DFT results

| Crystal | Space group | Case | Functional | Remark | Result |
|---|---|---|---|---|---|
| ZnMnScS4 | Imma, orthorhombic | 600 K | DFT (r2SCAN) | - | cubic anharmonicity of the forces at classical thermal amplitudes as a percentage of the harmonic term 29; percentage contribution of four-phonon processes to the scattering of heat-carrying phonons 14; 100 × κC/(κP + κC) 15 |
| Ba2Mn2As2O | C2/m, monoclinic | - | DFT (r2SCAN) | - | rms vibrational amplitude of As in the a direction at 298 K 0.091 Å; root mean square displacement (RMSD) of As along the crystallographic b axis at 298 K 0.088 Å; square root of the c-axis mean-square displacement (MSD) of As at 298 K 0.090 Å; rms vibrational amplitude of O in the a direction at 298 K 0.081 Å; root mean square displacement (RMSD) of O along the crystallographic b axis at 298 K 0.121 Å; square root of the c-axis mean-square displacement (MSD) of O at 298 K 0.117 Å |
| monoclinic FeGe | - | 600 K | DFT (r2SCAN) | metallic, and in good metals electrons carry most of the heat; the lattice part leaves out scattering by electrons, so may be too high | κ_lat 2.4 W/(m K); isotopically pure lattice thermal conductivity 2.4 W/(m K); lattice thermal conductivity at a grain size of 100 nm 2.1 W/(m K); lattice thermal diffusivity αL 0.84 mm²/s; CV/V 2.87 MJ/(m³ K); anharmonic phonon linewidth as a percentage of phonon frequency (weighted by heat capacity) 3.9 |
| Cu2CdSnSe3S | Cm, monoclinic | - | DFT (r2SCAN) | - | average phonon frequency 145 cm^-1; θD (from mean phonon frequency) 279 K; width of the largest phonon bandgap 32 cm^-1; zero-point energy correction 27.0 meV per atom; gravimetric heat capacity at constant volume (298 K) 0.302 J g⁻¹ K⁻¹ |
| Ba3YScS6 | R-3c | electrons | r2SCAN + SOC | - | (S²σ/τ)_max at room temperature 23 ×10¹⁰ W/(m K² s); (S²σ/τ)_max at T = 600 K 31 ×10¹⁰ W/(m K² s); (S²σ/τ)_max at T = 900 K 33 ×10¹⁰ W/(m K² s) |
| cubic TiC | - | hole carriers | r2SCAN + SOC | The undoped crystal's own electrons and holes change the coefficient by 10 μV/K or more up to 10²¹ per cm³ at 300 K, up to 10²¹ at 600 K and up to 10²¹ at 900 K, and the second set's often at heavier doping and lower temperature too. Those values, of which some even have their sign reversed, hang on the overlap, and on giving electrons and holes the same relaxation time. r2SCAN can close a real gap. HSE06 gives these bands no gap | thermopower S with 1e+18 carriers/cm³ at 900 K -12 uV/K; thermopower S with 1e+19 carriers/cm³ at 900 K -12 uV/K; thermopower S with 1e+20 carriers/cm³ at 900 K -11 uV/K; thermopower S with 1e+21 carriers/cm³ at 900 K -6 uV/K |
| AgAlP2Se6 | C2, monoclinic | electrons as charge carriers | r2SCAN + SOC | - | thermopower S with 1e+18 carriers/cm³ at 900 K -580 uV/K; thermopower S with 1e+19 carriers/cm³ at 900 K -386 uV/K; thermopower S with 1e+20 carriers/cm³ at 900 K -227 uV/K; thermopower S with 1e+21 carriers/cm³ at 900 K -126 uV/K |
| cubic Rb2SnBr6 | - | hole carriers | HSE06 + SOC | - | (S²σ/τ)_max at room temperature 15 ×10¹⁰ W/(m K² s); (S²σ/τ)_max at T = 600 K 30 ×10¹⁰ W/(m K² s); (S²σ/τ)_max at T = 900 K 37 ×10¹⁰ W/(m K² s) |
| CrUO4 | Pbcn, orthorhombic | 600 K | r2SCAN+U | - | phonon frequency below which 50% of the heat is carried 66 cm^-1; phonon frequency below which 90% of the heat is carried 196 cm^-1 |
| ordered Hg0.5Cd0.5S | Pna2_1, orthorhombic | - | r2SCAN+rVV10 and r2SCAN | signs depend on the cell's orientation | piezoelectric strain tensor component d15 25.1 pC/N; piezoelectric strain tensor component d24 22.9 pC/N; piezoelectric strain tensor component d31 7.6 pC/N; piezoelectric strain tensor component d32 7.8 pC/N; piezoelectric strain tensor component d33 -14.4 pC/N |
| Mn2AlCr3Se8 | R-3m | at 600 K | DFT (r2SCAN) | - | cubic anharmonicity of the forces at classical thermal amplitudes as a percentage of the harmonic term 25; percentage contribution of four-phonon processes to the scattering of heat-carrying phonons 9; 100 × κC/(κP + κC) 5 |
| BaAuTeF | P4/nmm, tetragonal | - | r2SCAN + SOC | The undoped crystal's own electrons and holes change the coefficient by 10 μV/K or more up to 10¹⁸ per cm³ at 900 K, and the second set's often at heavier doping and lower temperature too. Those values hang on the gap, and on giving electrons and holes the same relaxation time. r2SCAN usually makes a gap too narrow. HSE06 gives these bands a gap of 1.33 eV | relaxation-time-normalized electrical conductivity of the undoped crystal parallel to the a axis at 600 K 0.0024 ×10¹⁸ per Ω m s; relaxation-time-normalized electrical conductivity of the undoped crystal parallel to the a axis at 900 K 0.063 ×10¹⁸ per Ω m s; c-axis electrical conductivity per relaxation time σ/τ of the undoped material at 600 K 0.00011 ×10¹⁸ per Ω m s; c-axis electrical conductivity per relaxation time σ/τ of the undoped material at 900 K 0.0023 ×10¹⁸ per Ω m s |
| Cu2Nb8O21 | C2/m, monoclinic | - | DFT (r2SCAN) | - | rms atomic displacement of copper per Cartesian direction at 0 K 0.056 Å; rms atomic displacement of niobium per Cartesian direction at 0 K 0.031 Å; rms atomic displacement of oxygen per Cartesian direction at 0 K 0.055 Å |
| AgPdZr2F11 | C2/m | - | r2SCAN and HSE06 | has imaginary modes | highest polar LO phonon frequency 671 cm^-1 |
| Ag2SiF6 | C2/m, monoclinic | electrons as charge carriers | HSE06 + SOC | - | thermopower S with 1e+18 carriers/cm³ at room temperature -420 uV/K; thermopower S with 1e+19 carriers/cm³ at room temperature -228 uV/K; thermopower S with 1e+20 carriers/cm³ at room temperature -76 uV/K |
| Al3CrO6 | Pc, monoclinic | - | r2SCAN+U and HSE06 | - | second-order elastic constant C11 453 GPa; second-order elastic constant C12 132 GPa; second-order elastic constant C13 154 GPa; second-order elastic constant C22 469 GPa; second-order elastic constant C23 170 GPa; second-order elastic constant C33 422 GPa |